polar Pca2₁ phase of ZrO2 with 12.5 cat.% Sc and 6.25 cat.% W, stress-free, one quasi-random Zr26Sc4W2O64 cell, uniform polarization reversal with oxygen crossing the cation planes, through Pbcm by r2SCAN+rVV10 -> mean displacement of the anion sublattice relative to the cation sublattice 0.723 Å, average dynamical charge per anion along the switching path -2.04 e